First-principles data

CuMgCa(100) surface (#129), thickness t = 16.9 Å | r2SCAN+D3(BJ) | electronic DOS in a window of about ±0.2 eV centered on the Fermi energy 0.650 states/eV per atom